alpha-Al2O3, point defect Mg_Al, M_tot = 1 μ_B at q = 0, M_tot = 0 μ_B at q = -1 by DD-r2SCAN + one-dimensional multiphonon theory with HSE06 coupling (remark: from an extrapolated curve; near or past the s-wave limit, so it only shows fast capture; such values missed their lab check badly, and real capture can be far faster) -> hole-capture cross section of the -1 charge state at 300 K, direct multiphonon process 2.7e-13 cm²